Calculations on the Ir(CF$_{3}$C(O)CC(CF$_{3}$)O)(CO)$_{2}$ surface species on the (111) facet of Ir with rev-vdW-DF2 yield a shortest Ir-Ir bond length at the adsorbate/surface interface of 2.56 Å, a nearest-neighbour C_ads–Ir_surf distance of 2.00 Å, a nearest-neighbour O_ads–Ir_surf distance of 2.06 Å, a longest Ir-C bond length in the adsorbate of 2.04 Å, a longest C-O bond length in the adsorbate of 1.37 Å and an intramolecular Ir–O bond length of the adsorbed species of 1.98 Å.